Computed values

Compound & Case & Theory & Remark & Result \\
\hline
OH-terminated a-SiO2, 4.1 OH/nm² & etch step (*O)3Si(OH) + COF2(g) → (*O)3SiF + COF(OH)(g) (COF2 replacing OH), at a site where one Si atom starts bonded to O at 1.59, O at 1.61, O at 1.64, O at 1.65 Å, 1.45 nm² cell & RPBE//r2SCAN+rVV10 & r2SCAN+rVV10 missed its lab check on barriers; one patch of a glass that a learned potential made; one site of one small amorphous model; the surface is metastable, as it has a lower form & activation barrier (from the adsorbed state) 1.71 eV; transition-state energy (relative to the separated reactants) 1.67 eV; reverse barrier (from the adsorbed products) 2.39 eV \\
H-terminated Si(111) & reaction Si3H8(g) + H* → Si2H5* + SiH4(g) (exchange with a surface group; the molecule's Si atom gives one of its own H atoms to the leaving group, and takes the surface's) at a surface Si atom, 1.15 nm² cell & rev-vdW-DF2//r2SCAN+rVV10 & not checked against measurements; the saddle covers only part of the step & activation barrier (from the adsorbed state) 1.58 eV; transition-state energy (relative to the separated reactants) 1.23 eV; reverse barrier (from the adsorbed products) 1.86 eV; overall barrier (largest rise from any state to a later one, desorption included) 1.58 eV \\